First-principles data

With PBE, we obtain for rhombohedral RhCo (space group R-3m, rhombohedral) a magnetic moment of 1.1 Bohr magnetons per atom.
Calculations on tetragonal Ca3Hf3Pb2C2 (space group P-4m2, tetragonal) with PBEsol yield a calculated Eg of 0.0 eV.